{"compound": "cubic BaPdGe", "space_group": "P2_13", "system": "(001) facet, 6.7 Å thick film", "method": "r2SCAN+D3(BJ)", "calculated band gap [eV]": 0.0}
{"compound": "trigonal BaCaCu2Si2", "space_group": "P-3m1", "system": "(11-20) facet, 4.1 Å thick film", "method": "vdW-DF3-opt1", "calculated band gap [eV]": 0.0}
{"compound": "trigonal BaIrPtO6", "space_group": "P312", "method": "PBEsol", "calculated band gap [eV]": 0.0}
{"compound": "orthorhombic SrCuCo2F8", "space_group": "Cmmm", "system": "(100) facet, 10.2 Å thick film", "method": "HSE06", "calculated band gap [eV]": 2.5}
{"compound": "hexagonal CaLaNi4Ge2", "space_group": "P-6m2", "system": "(11-20) facet, 10.2 Å thick film", "method": "r2SCAN+rVV10", "calculated band gap [eV]": 0.0}
{"compound": "cubic Ca2Sn", "space_group": "Fm-3m", "system": "(111) surface, 8.6 Å film", "method": "HSE06", "calculated band gap [eV]": 1.2, "observed": "bulk Ca2Sn (Pnma): band gap = 0.9 eV (298 K, from conductivity slope or optical absorption edge, not stated which)"}
{"compound": "Rb2RuCl5Br", "space_group": "I4mm", "system": "(100) surface, 7.0 Å film", "method": "HSEsol", "calculated band gap [eV]": 1.6}
{"compound": "hexagonal Al5BN6", "space_group": "P-62m", "method": "GW (G0W0 from r2SCAN)", "calculated band gap [eV]": 3.9}
{"compound": "monoclinic SnGeSeTe", "space_group": "Pm", "system": "two-dimensional structure, 1 layer thick", "method": "rSCAN", "calculated band gap [eV]": 0.8}
{"compound": "tetragonal CdHg2S3", "space_group": "I-4m2", "method": "HSE06", "calculated band gap [eV]": 0.9}
{"compound": "rhombohedral BaPd2Ga", "space_group": "R-3m", "system": "(11-20) facet, 4.4 Å thick film", "method": "r²SCAN", "calculated band gap [eV]": 0.0}
{"compound": "orthorhombic LiMgInO3", "space_group": "Imm2", "system": "(010) facet, 10.7 Å thick film", "method": "MGGAC", "calculated band gap [eV]": 3.3}
{"compound": "Zn2Pt3Si", "space_group": "R-3m", "method": "HSE06", "calculated band gap [eV]": 0.0}
{"compound": "tetragonal TiPdAu", "space_group": "I4mm", "system": "(110) facet, 9.4 Å thick film", "method": "HSE06", "calculated band gap [eV]": 0.0}
{"compound": "tetragonal CaNiAgGe", "space_group": "P4/nmm", "system": "(100) facet, 9.8 Å thick film", "method": "HSE06", "calculated band gap [eV]": 0.0}
{"compound": "BaPdO3", "space_group": "C2/m", "system": "(010) surface, 11.3 Å film", "method": "HSE06", "calculated band gap [eV]": 2.8}
{"compound": "cubic CrCo2Ge", "space_group": "Fm-3m", "system": "(110) facet, 4.0 Å thick film", "method": "HSE06", "calculated band gap [eV]": 0.0}
{"compound": "Bi2Sb2STe5", "space_group": "P2/m", "method": "sX-LDA", "calculated band gap [eV]": 0.3}
{"compound": "ScCu4P2", "system": "thin film exposing the (11-20) face, around 8 Å in thickness, indices relative to the ordered structure's axes, outermost Cu exchanged for Co", "method": "r²SCAN", "calculated band gap [eV]": 0.0}
{"compound": "monoclinic Bi2InO4F", "space_group": "C2/m", "system": "(010) facet, 5.1 Å thick film", "method": "r²SCAN", "calculated band gap [eV]": 1.5}
{"compound": "tetragonal Nb5Ru", "space_group": "P4/mmm", "method": "r2SCAN+D3(BJ)", "calculated band gap [eV]": 0.0}
{"compound": "tetragonal Rh4CoGa5", "space_group": "P4/mmm", "system": "(110) facet, 6.3 Å thick film", "method": "HSE06", "calculated band gap [eV]": 0.0}
{"compound": "tetragonal Sc2Ti2Sn2N", "space_group": "I4/mmm", "system": "(001) facet, 22.1 Å thick film", "method": "HSE06", "calculated band gap [eV]": 0.0}
{"compound": "K2Na2HgAs2", "space_group": "R-3m", "system": "(11-20) surface, 13.3 Å film", "method": "PBEsol", "calculated band gap [eV]": 0.5}